DFT results

1. AgGeSeS2 (C2/m): r2SCAN+rVV10 elastic stiffness C46 4.2 GPa
2. GaCrF3 (P-1): r2SCAN+U+rVV10 elastic stiffness C45 -5.1 GPa, elastic stiffness C46 -0.2 GPa, elastic stiffness C56 3.1 GPa
3. Sc4Ru2RhGa (R-3m): r2SCAN elastic stiffness C11 201 GPa, elastic stiffness C12 109 GPa, elastic stiffness C13 95.1 GPa, elastic stiffness C33 213 GPa, elastic stiffness C44 50.4 GPa, elastic stiffness C14 -12.9 GPa
4. CrPTeS3 (C2/m): r2SCAN+rVV10 elastic stiffness C11 100 GPa, elastic stiffness C12 29.1 GPa, elastic stiffness C13 9.7 GPa, elastic stiffness C22 64.0 GPa, elastic stiffness C23 13.0 GPa, elastic stiffness C33 24.4 GPa
5. MgP4 (P2_1/c, no. 14): r2SCAN elastic stiffness C11 101 GPa, elastic stiffness C12 40.8 GPa, elastic stiffness C13 36.7 GPa, elastic stiffness C22 107 GPa, elastic stiffness C23 40.1 GPa, elastic stiffness C33 135 GPa
6. BaSiSe3 (C2/m): r2SCAN+rVV10 elastic stiffness C46 2.8 GPa
7. C16H23N3O6 (P1): r2SCAN+rVV10 elastic stiffness C45 0.3 GPa, elastic stiffness C46 0.1 GPa, elastic stiffness C56 -0.8 GPa
8. AuO8RbS2 (P-1, no. 2): r2SCAN elastic stiffness C24 3.4 GPa, elastic stiffness C25 -0.1 GPa, elastic stiffness C26 2.2 GPa, elastic stiffness C34 8.3 GPa, elastic stiffness C35 1.4 GPa, elastic stiffness C36 -4.0 GPa
9. C12H14N2S6 (P-1, no. 2): r2SCAN+rVV10 elastic stiffness C44 5.2 GPa, elastic stiffness C55 8.6 GPa, elastic stiffness C66 4.5 GPa, elastic stiffness C14 -1.6 GPa, elastic stiffness C15 0.7 GPa, elastic stiffness C16 -0.9 GPa
10. C10H20CaN2O8S2 (P-1, no. 2): r2SCAN+rVV10 elastic stiffness C11 25.2 GPa, elastic stiffness C12 14.4 GPa, elastic stiffness C13 21.9 GPa, elastic stiffness C22 35.6 GPa, elastic stiffness C23 25.5 GPa, elastic stiffness C33 64.5 GPa
11. BaPd2Bi (Pmmn): r2SCAN+rVV10 elastic stiffness C44 7.3 GPa, elastic stiffness C55 12.5 GPa, elastic stiffness C66 17.1 GPa
12. N2Se3Tb4 (C2/m, no. 12): r2SCAN elastic stiffness C46 -8.6 GPa
13. Ag2As2CsRb3 (Pm, no. 6): r2SCAN+rVV10 elastic stiffness C46 5.8 GPa
14. GaMn7N2 (P4/mmm, no. 123): r2SCAN elastic stiffness C11 249 GPa, elastic stiffness C12 40.9 GPa, elastic stiffness C13 62.5 GPa, elastic stiffness C33 258 GPa, elastic stiffness C44 68.5 GPa, elastic stiffness C66 67.1 GPa
15. As3Pd6Y2 (P-62m, no. 189): r2SCAN elastic stiffness C11 179 GPa, elastic stiffness C12 112 GPa, elastic stiffness C13 96.7 GPa, elastic stiffness C33 166 GPa, elastic stiffness C44 36.6 GPa
16. CrHfTa (Imma, no. 74): r2SCAN elastic stiffness C11 212 GPa, elastic stiffness C12 88.9 GPa, elastic stiffness C13 90.7 GPa, elastic stiffness C22 223 GPa, elastic stiffness C23 109 GPa, elastic stiffness C33 154 GPa
17. CaGeSr (P-62m, no. 189): r2SCAN elastic stiffness C11 67.7 GPa, elastic stiffness C12 23.1 GPa, elastic stiffness C13 18.7 GPa, elastic stiffness C33 70.3 GPa, elastic stiffness C44 31.2 GPa
18. BaRhO3 (P63/mmc): r2SCAN (remark: elastically unstable) elastic stiffness C11 142 GPa, elastic stiffness C12 69.8 GPa, elastic stiffness C13 42.8 GPa, elastic stiffness C33 232 GPa, elastic stiffness C44 -2.3 GPa
19. Ag6MgSn (P4/mmm, no. 123): r2SCAN elastic stiffness C11 137 GPa, elastic stiffness C12 48.1 GPa, elastic stiffness C13 81.3 GPa, elastic stiffness C33 106 GPa, elastic stiffness C44 43.0 GPa, elastic stiffness C66 6.1 GPa
20. AuCTa2 (P6_3/mmc, no. 194): r2SCAN elastic stiffness C11 346 GPa, elastic stiffness C12 160 GPa, elastic stiffness C13 177 GPa, elastic stiffness C33 370 GPa, elastic stiffness C44 88.1 GPa
21. Mg2ScPN4 (Pmn21): r2SCAN elastic stiffness C44 76.3 GPa, elastic stiffness C55 97.5 GPa, elastic stiffness C66 78.2 GPa
22. Al6Ba2PdZn (R-3m, no. 166): r2SCAN elastic stiffness C11 126 GPa, elastic stiffness C12 35.8 GPa, elastic stiffness C13 27.5 GPa, elastic stiffness C33 99.1 GPa, elastic stiffness C44 24.7 GPa, elastic stiffness C14 -8.2 GPa
23. AsCaGaIr2 (P4/nmm, no. 129): r2SCAN elastic stiffness C11 202 GPa, elastic stiffness C12 116 GPa, elastic stiffness C13 119 GPa, elastic stiffness C33 230 GPa, elastic stiffness C44 50.3 GPa, elastic stiffness C66 72.9 GPa
24. Al2Ca2HMnO13Si3 (P2_1/m, no. 11): r2SCAN+U elastic stiffness C11 225 GPa, elastic stiffness C12 93.7 GPa, elastic stiffness C13 64.2 GPa, elastic stiffness C22 256 GPa, elastic stiffness C23 69.0 GPa, elastic stiffness C33 224 GPa
25. Ag3MgZn2 (Cmmm, no. 65): r2SCAN elastic stiffness C11 151 GPa, elastic stiffness C12 34.6 GPa, elastic stiffness C13 82.4 GPa, elastic stiffness C22 156 GPa, elastic stiffness C23 90.7 GPa, elastic stiffness C33 105 GPa
26. Au6Pd (R-3m, no. 166): r2SCAN (remark: elastically unstable) elastic stiffness C11 221 GPa, elastic stiffness C12 135 GPa, elastic stiffness C13 110 GPa, elastic stiffness C33 238 GPa, elastic stiffness C44 18.5 GPa, elastic stiffness C14 35.0 GPa
27. InTe3Y (Ama2, no. 40): r2SCAN+rVV10 (remark: elastically unstable) elastic stiffness C44 -6.0 GPa, elastic stiffness C55 16.1 GPa, elastic stiffness C66 11.7 GPa
28. Y8BiSb3Te4 (R-3m): r2SCAN+rVV10 elastic stiffness C11 115 GPa, elastic stiffness C12 33.6 GPa, elastic stiffness C13 49.1 GPa, elastic stiffness C33 95.2 GPa, elastic stiffness C44 56.4 GPa, elastic stiffness C14 -22.8 GPa
29. As2GeLa4Te (P2/m, no. 10): r2SCAN+rVV10 elastic stiffness C11 116 GPa, elastic stiffness C12 35.7 GPa, elastic stiffness C13 46.9 GPa, elastic stiffness C22 109 GPa, elastic stiffness C23 49.1 GPa, elastic stiffness C33 99.4 GPa
30. F6GaRb3 (P-1, no. 2): r2SCAN elastic stiffness C44 7.9 GPa, elastic stiffness C55 16.3 GPa, elastic stiffness C66 14.6 GPa, elastic stiffness C14 1.6 GPa, elastic stiffness C15 3.4 GPa, elastic stiffness C16 9.6 GPa
31. As4SbY5 (I4/m, no. 87): r2SCAN+rVV10 elastic stiffness C16 19.6 GPa
32. C13H19NO3 (P2_1, no. 4): r2SCAN+rVV10 elastic stiffness C46 -1.5 GPa